| formula | space group | system | functional | remark | substitutional energy [eV] |
|---|---|---|---|---|---|
| ZrTiNb2N4 | P3m1 | S_N (next to 3 Nb and 3 Ti), 1 in 16 | r2SCAN | - | 2.35 |
| Zr2VS4Te2 | - | Cl_Te (next to 2 V and 1 Zr) in a sheet, 1 in 6 | PBEsol | doubtful | -1.80 |
| In3GaSe4 | Cm | Ge_In (site 3 of 3), 1 in 12 | r2SCAN+rVV10 | doubtful: it includes the strain energy of another functional's geometry | 1.61 |
| SrBi2O4 | C2/m | H substituting for O (site 3 of 4), 1 in 16 | HSE06+D3(BJ) | doubtful: it includes the strain energy of another functional's geometry | 4.32 |
| BaAuAl6 | P4/mmm | Sn_Al (5-fold site), 1 in 24 | HSE06 | - | -0.14 |
| BaZn2 | Imma | Sr substituting for Ba, 1 in 8 | HSE06 | - | -0.02 |
| Cs2Cd2AsBi | P4mm | Ga_Cd, 1 in 8 | r2SCAN+rVV10+SOC | - | 0.46 |
| La2CuO4 | Cmce | Cr_Cu, 1 in 4 | PBEsol | - | -2.52 |
| Hf4Zr2C5 | R-3m | vanadium substitutional on Hf (site 1 of 2), 1 in 12 | PET-OMAD-S (machine-learned potential) | - | -0.30 |
| TaIr | Pmma | Mn substituting for Ir (site 1 of 2), 1 in 12 | PBEsol | - | 1.57 |
| RhAgF6 | R-3 | Sb_Ag, 1 in 4 | PBEsol | - | -3.93 |
| Sn5Ge2Si5 | P3m1 | Al_Si (site 5 of 5), 1 in 15 | r2SCAN | - | -0.42 |